Computed values

| Formula | Space group | Method | Remark | Energy of mixing from LaMn2Ge2 and LaCo2Ge2 in the I4/mmm structure [meV/atom] |
|---|---|---|---|---|
| Co₃MnLa₂Ge₄ | C222, #21 | HSEsol | doubtful: the cell and its end members may not have kept one structure | -98.41 |